1. PdBaS$_{2}$, film with its surfaces parallel to the (110) planes, about 11 Å thick, with Ca for the outermost Ba: r²SCAN electron affinity χ 3.73 eV
2. (110) Al$_{3}$IrFe$_{2}$ surface [P4/mmm], 8.2 Å film: HSE DOS near E$_{F}$ (about ±0.2 eV) 0.146 states/eV per atom, spin polarization near E$_{F}$ 29.79 %, largest single-site spin moment (m$_{max}$) 2.999 μ_B
3. Ti3Cr2N5 [Immm]: PBEsol+DMFT largest local d moment surviving at long times in the paramagnet 2.138 μ_B, largest equal-time local magnetic moment of any d shell 2.615 μ_B
4. Pd$_{3}$Fe [R$\bar{3}$m]: HSE theoretical bandgap energy 0.00 eV [observed: Pd3Fe (Pm-3m): band gap 0 eV (a metal, no gap)]
5. (11$\bar{2}$0) ZnHg$_{2}$CdS$_{4}$ surface [P3m1], 6.1 Å film: HSE theoretical lowest direct bandgap 2.441 eV
6. Nb3Au [P4/mmm], (110) surface, 4.8 Å film: r²SCAN (remark: doubtful) DOS near E$_{F}$ (about ±0.2 eV) 1.066 states/eV per atom
7. PbGeO$_{4}$ [Pnc2]: r²SCAN bulk modulus B 159 GPa
8. KTaO3 [R-3]: HISS theoretical bandgap energy 7.04 eV [observed: KTaO3 (perovskite, Pm-3m): band gap 3.6 eV]
9. Ga$_{3}$Nb$_{2}$Ti [P2/m]: HSE theoretical bandgap energy 0.00 eV
10. AcOCl [P4/nmm], neutral Cl vacancy defect, 24-atom cell: mBJ total magnetic moment per cell 1 μ_B, largest single-site spin moment (m$_{max}$) 0.023 μ_B
11. Bi$_{3}$SbSi$_{6}$S$_{18}$ [P3]: r²SCAN conduction-band effective mass 0.88 m_e
12. Ru$_{2}$LaSb$_{2}$ [P4/nmm], neutral La vacancy defect, 30-atom cell: optB88-vdW DOS near E$_{F}$ (about ±0.4 eV) 0.668 states/eV per atom